lone Ir adatom at a square-microfaceted A step on Os(0001) by GGA-PBEsol (remark: the same calculation in r2SCAN+rVV10 missed its lab check on metal adatoms) => ΔE_ads at the bottom of the step, from the free atom (negative for exothermic adsorption) -8.652 eV
Mo monomer at a close-packed step on Nb(110) by r²SCAN+rVV10 (remark: this method missed its lab check on metal adatoms; the adatom is metastable, as it's lower once it enters or rearranges the surface; the slab's magnetism may be an artefact) => ΔE_ads at the bottom of the step, from the free atom (negative for exothermic adsorption) -5.261 eV
In monomer at a close-packed step on Cu(100) by r²SCAN+rVV10 (remark: this method missed its lab check on metal adatoms) => ΔE_ads at the bottom of the step, from the free atom (negative for exothermic adsorption) -3.471 eV